Computed values

r2SCAN meta-GGA gives elpasolite Cs2F6NaY an average volume per atom of 18.4 Å³ per atom.
r2SCAN+rVV10 and r2SCAN predicts that AlAsCdSe (space group R3m, No. 160) has a strongest infrared line wavenumber of 345 1/cm, an absolute infrared intensity of the most intense band of 542 km/mol, a summed IR intensity ΣI_IR of 1097 km/mol and a largest ωLO among the polar modes of 377 1/cm.
HSE06+SOC gives In3Se8Y3Zr (space group R-3m, No. 166) a Seebeck coefficient Sa of the undoped material at room temperature of -23 μV/K, a Seebeck coefficient Sa of the undoped material at 600 K of -16 μV/K, a Seebeck coefficient Sa of the undoped material at 900 K of -6 μV/K, a Seebeck coefficient along c at zero doping and T = 300 K of 891 μV/K, a Seebeck coefficient along c at zero doping and T = 600 K of 503 μV/K and a Seebeck coefficient along c at zero doping and T = 900 K of 372 μV/K.
r2SCAN meta-GGA gives BaFPt (space group R-3m, No. 166) a Ba phonon band center of 94 1/cm, a Pt phonon band center of 118 1/cm and a F phonon band center of 195 1/cm.